crystal & space group & case & theory & result & experiment \\
\hline
BaCaSn2Te2O12 & P21 & - & r2SCAN & net magnetic moment 0.00 μB/atom & - \\
GaAlTeO6 & P42nm & (110) surface & r2SCAN & surface energy 1.43 J/m2 & - \\
PHF$_4$ & Cmcm, #63 & - & the Bethe-Salpeter equation for an X-ray absorption spectrum (on r2SCAN's bands) & cross-section at the first peak of the P K edge by the Bethe-Salpeter equation 0.57 Mb & - \\
LuMg$_2$N$_2$ & P$\bar{3}$m1, #164 & spin-orbit: if heavy & the Boltzmann equation for a metal (on r2SCAN's electron-phonon coupling, with PBEsol's spin-orbit correction) & phonon-limited resistivity at 300 K 33.00 μΩ cm; phonon-limited resistivity at 300 K along the best direction in r2SCAN, with any correction for spin-orbit coupling 23.43 μΩ cm; ratio of the highest to the lowest resistivity by direction in r2SCAN, with any correction for spin-orbit coupling 7.69; mean free path of electrons at 300 K in r2SCAN, with any correction for spin-orbit coupling 11.4 nm; Drude lifetime of the electrons at 300 K in r2SCAN, with any correction for spin-orbit coupling 17.5 fs; resistivity at 300 K of a square wire 8 nm wide in r2SCAN, with any correction for spin-orbit coupling 48.6 μΩ cm & - \\
C15 LaMg2 & Fd-3m & (311) surface & r2SCAN & work function 3.26 eV & - \\
Si$_3$BAs$_5$ & C2/m, #12 & - & r2SCAN & volume 22.0 Å³/atom & - \\
Te2Se & C2 & temperature: 300 & Boltzmann equation in r2SCAN+rVV10 & mean lattice thermal conductivity at 300 K by the Boltzmann equation in r2SCAN 1.81 W/(m K); lattice thermal conductivity in its worst direction at 300 K by the Boltzmann equation in r2SCAN 1.02 W/(m K); ratio of the best direction's lattice thermal conductivity to the worst's at 300 K by the Boltzmann equation in r2SCAN 2.83; mean width of the phonons, as a share of their frequency, at 300 K by the Boltzmann equation in r2SCAN 2.20 %; share of the lattice thermal conductivity that is tunnelling between modes at 300 K by the Boltzmann equation in r2SCAN 2.06 % & - \\
wurtzite ZnO & P6$_3$mc, #186 & - & HSE06 & computed least direct gap 2.51 eV; density 5.66 g/cm³; energy above competing phases -961 meV/atom & band gap = 3.2 eV (bulk), density = 5.61 g/cm³ (theoretical density) \\
Sr$_3$Al$_2$O$_6$ & P2$_1$2$_1$2, #18 & - & HSE06 & volume 15.3 Å³/atom & - \\
Co$_3$NiB$_2$ & Pma2, #28 & - & r2SCAN & largest atomic moment 1.49 μB; magnetisation 0.00 T; size of the spin polarisation at Fermi level 0.00 %; lead of parallel spins over the best other order -11 meV per magnetic atom & - \\
Li5Cu2Si2 & P-3m1 & - & r2SCAN & volume 13.4 Å³/atom & - \\
tetragonal TaRu & - & - & r2SCAN & formation energy -0.35 eV/atom & - \\
Cs2Sr2SbAsO6 & P3 & - & Boltzmann equation in r2SCAN & share of the lattice thermal conductivity that is tunnelling between modes at 300 K by the Boltzmann equation in r2SCAN 12.53 %; ratio of the best direction's lattice thermal conductivity to the worst's at 300 K by the Boltzmann equation in r2SCAN 2.86; lattice thermal conductivity in its worst direction at 300 K by the Boltzmann equation in r2SCAN 0.59 W/(m K); mean width of the phonons, as a share of their frequency, at 300 K by the Boltzmann equation in r2SCAN 3.12 %; mean lattice thermal conductivity in r2SCAN at 300 K 1.32 W/(m K) & - \\
MgZrH$_4$ & R$\bar{3}$m, #166 & spin-orbit: if heavy & r2SCAN & resistivity at 300 K of a square wire 8 nm wide in r2SCAN, with any correction for spin-orbit coupling 23.1 μΩ cm & - \\
CdZn3Te4 & I-42m & - & DD-r2SCANH with spin-orbit coupling & computed band gap 1.96 eV & - \\
PbSe & I41/amd & - & HSE06 & computed band gap 1.10 eV & PbSe (phase not stated): band gap = 0.27 eV (bulk) \\
Ta$_6$AlSn & Pm$\bar{3}$, #200 & (321) surface plane & PBEsol & surface energy 2.40 J/m2 & - \\
Cu$_5$Si$_3$ & P6$_3$/mcm, #193 & - & r2SCAN & root-mean-square Fermi velocity 5.46 10⁵ m/s; plasma frequency along a 4.30 eV; plasma frequency along b 4.30 eV; plasma frequency along c 4.97 eV & - \\
Sr2CaGe2N2 & P21/m & - & r2SCAN & formation energy -0.83 eV/atom & - \\
K$_3$Tc$_4$O$_{12}$ & P4/mmm, #123 & - & r2SCAN+rVV10 & largest atomic moment 0.53 μB; magnetisation 0.01 T; size of the spin polarisation at Fermi level 1 %; lead of parallel spins over the best other order -12 meV per magnetic atom & - \\
AgZn$_2$InTe$_4$ & I$\bar{4}$2m, #121 & - & r2SCAN+rVV10 & bulk modulus 48 GPa & - \\
PbBiZrNbO$_7$ & P4$_1$, #76 & - & r2SCANh & computed band gap 3.64 eV & - \\
HfTi$_5$O$_6$ & P$\bar{6}$, #174 & - & r2SCAN+U & formation energy -2.64 eV/atom & - \\
Ba$_7$Cl$_2$F$_{12}$ & P$\bar{6}$, #174 & - & r2SCAN & net magnetic moment 0.00 μB/atom & - \\
La$_5$Rh$_3$ & Pnma, #62 & - & r2SCAN & formation energy -0.63 eV/atom & - \\
Se6S2 & P21/c & - & r2SCAN & density 3.50 g/cm³; energy above competing phases 12 meV/atom; cohesive energy 2.62 eV/atom & - \\
NaPt$_2$S$_3$ & P6$_3$mc, #186 & (0001) surface plane & r2SCAN+rVV10 & surface energy 0.35 J/m2 & - \\
Ti$_2$Tc$_2$C$_3$ & C2/m, #12 & - & r2SCAN & formation energy -0.53 eV/atom & - \\
Li$_2$NiSnO$_4$ & P4$_1$22, #91 & temperature: 300 & Boltzmann equation in r2SCAN+U & mean width of the phonons, as a share of their frequency, in r2SCAN+U at 300 K 5.4 % & - \\
La$_{12}$TiV$_{13}$O$_{42}$ & P1, #1 & - & r2SCAN & bulk modulus 187 GPa & - \\
GeSi$_3$C$_4$ & I$\bar{4}$2m, #121 & (102) surface plane & r2SCAN & surface energy 3.08 J/m2 & - \\
K2SrAs6 & Pa-3 & - & HSE06 & formation energy -0.39 eV/atom & - \\